Simulation summary

| Compound | Symmetry | Theory | Result | experimental value |
|---|---|---|---|---|
| Cs3P7 | P4_1, tetragonal | r²SCAN | mass per unit volume 2.89 g cm⁻³; decomposition energy ΔEd (compound minus competing phases) -45 meV per atom; atomization energy per atom 3.13 eV atom⁻¹ | - |
| W3TiLiSi8N16 | P-6m2, hexagonal | r²SCAN | mass per unit volume 5.63 g cm⁻³; decomposition energy ΔEd (compound minus competing phases) 75 meV per atom; atomization energy per atom 6.10 eV atom⁻¹; DOS at EF 0.14 per eV per atom | - |
| MgNiGa2B4O12 | P-1, triclinic | r²SCAN | mass per unit volume 4.44 g cm⁻³; decomposition energy ΔEd (compound minus competing phases) 65 meV per atom; atomization energy per atom 5.75 eV atom⁻¹ | - |
| UBC | Cmcm, orthorhombic | GGA-PBEsol | mass per unit volume 12.54 g cm⁻³; decomposition energy ΔEd (compound minus competing phases) -28 meV per atom; DOS at EF 1.15 per eV per atom | - |
| TiGeO4 | Cmcm, orthorhombic | r²SCAN | mass per unit volume 4.40 g cm⁻³; decomposition energy ΔEd (compound minus competing phases) 137 meV per atom; atomization energy per atom 5.76 eV atom⁻¹ | - |
| As7Cl3 | P-3, trigonal | r2SCAN+rVV10 | mass per unit volume 3.90 g cm⁻³; decomposition energy ΔEd (compound minus competing phases) 20 meV per atom | - |
| La3MgGa3Ge2O14 | P321 | r²SCAN | mass per unit volume 5.56 g cm⁻³; decomposition energy ΔEd (compound minus competing phases) 36 meV per atom; atomization energy per atom 5.70 eV atom⁻¹ | - |
| Mg5Y | P2_1/m, monoclinic | r²SCAN | mass per unit volume 2.41 g cm⁻³; decomposition energy ΔEd (compound minus competing phases) 14 meV per atom; atomization energy per atom 2.17 eV atom⁻¹; DOS at EF 0.57 per eV per atom | - |
| ScMg15TlSi7O32 | Cm, monoclinic | r2SCAN0 | mass per unit volume 4.08 g cm⁻³; decomposition energy ΔEd (compound minus competing phases) 70 meV per atom | - |
| RhGe2 | Cmcm, orthorhombic | r²SCAN | mass per unit volume 8.36 g cm⁻³; decomposition energy ΔEd (compound minus competing phases) 316 meV per atom; atomization energy per atom 4.46 eV atom⁻¹; DOS at EF 0.40 per eV per atom | - |
| Al2Pa | P6/mmm, hexagonal | r²SCAN | mass per unit volume 7.83 g cm⁻³; decomposition energy ΔEd (compound minus competing phases) 48 meV per atom; atomization energy per atom 4.81 eV atom⁻¹; DOS at EF 0.76 per eV per atom | - |
| SnPb2Rh3 | P6/mmm, hexagonal | r2SCAN+rVV10 | mass per unit volume 11.52 g cm⁻³; atomization energy per atom 4.73 eV atom⁻¹; DOS at EF 0.302 per eV per atom | - |
| YF3 | P-3c1 | r²SCAN | mass per unit volume 5.28 g cm⁻³; decomposition energy ΔEd (compound minus competing phases) 27 meV per atom; atomization energy per atom 6.15 eV atom⁻¹ | YF3 (Pnma): cohesive energy = 6.14 eV per atom (heats of formation); YF3 (orthorhombic, Pnma): density = 5 g/cm³ |
| V5ScC5 | P2/m, monoclinic | r²SCAN | mass per unit volume 5.29 g cm⁻³; decomposition energy ΔEd (compound minus competing phases) 37 meV per atom; atomization energy per atom 6.57 eV atom⁻¹; DOS at EF 0.38 per eV per atom | - |
| Ba13B66 | Amm2, orthorhombic | r2SCAN+rVV10 | mass per unit volume 4.36 g cm⁻³; decomposition energy ΔEd (compound minus competing phases) 18 meV per atom; atomization energy per atom 6.11 eV atom⁻¹; DOS at EF 0.04 per eV per atom | - |
| Ta2Sc5C6Br | R-3m, rhombohedral | r²SCAN | mass per unit volume 6.61 g cm⁻³; decomposition energy ΔEd (compound minus competing phases) 41 meV per atom; atomization energy per atom 6.82 eV atom⁻¹; DOS at EF 0.09 per eV per atom | - |
| KB5C | P31 | r2SCAN+rVV10 | mass per unit volume 2.51 g cm⁻³; decomposition energy ΔEd (compound minus competing phases) 20 meV per atom; atomization energy per atom 5.91 eV atom⁻¹ | - |
| VMo6S8 | P1 | r²SCAN | mass per unit volume 5.43 g cm⁻³; decomposition energy ΔEd (compound minus competing phases) 23 meV per atom; atomization energy per atom 4.98 eV atom⁻¹; DOS at EF 0.41 per eV per atom | - |
| AlLaSr2O5 | Ima2, orthorhombic | r2SCAN+rVV10 | mass per unit volume 5.46 g cm⁻³; decomposition energy ΔEd (compound minus competing phases) 25 meV per atom; atomization energy per atom 6.29 eV atom⁻¹ | - |
| ReRu2CrSr3NaO16 | P-4m2, tetragonal | r²SCAN | mass per unit volume 4.22 g cm⁻³; decomposition energy ΔEd (compound minus competing phases) 33 meV per atom; atomization energy per atom 5.15 eV atom⁻¹ | - |
| LiCuF6 | R-3 | r2SCAN+rVV10 | mass per unit volume 3.66 g cm⁻³; decomposition energy ΔEd (compound minus competing phases) 106 meV per atom; atomization energy per atom 2.97 eV atom⁻¹ | - |
| BiLiTe2 | R-3m, rhombohedral | r2SCAN+rVV10 | mass per unit volume 6.68 g cm⁻³; atomization energy per atom 2.90 eV atom⁻¹ | - |
| Nb12Ba4O19 | Pmmm, orthorhombic | r²SCAN | mass per unit volume 6.97 g cm⁻³; decomposition energy ΔEd (compound minus competing phases) 26 meV per atom; atomization energy per atom 6.66 eV atom⁻¹; DOS at EF 0.23 per eV per atom | - |
| La | P4_132, cubic | r2SCAN+rVV10 | mass per unit volume 6.35 g cm⁻³; decomposition energy ΔEd (compound minus competing phases) 76 meV per atom; atomization energy per atom 4.15 eV atom⁻¹; DOS at EF 1.10 per eV per atom | La (P63/mmc): cohesive energy = 431 kJ/mol (atomisation enthalpy); La (hcp, P63/mmc): density = 6.17 g/cm³ |